monoclinic Cs2OsO2Cl4 [C2/m, no. 12]; r2SCAN+D3(BJ)-ATM; V/N 26.6 Å³ per atom
monoclinic V3GaO8 [Cm, no. 8], uniaxially strained by -3.6% along [010]; SevenNet-l3i5 (machine-learned potential); V/N 11.9 Å³ per atom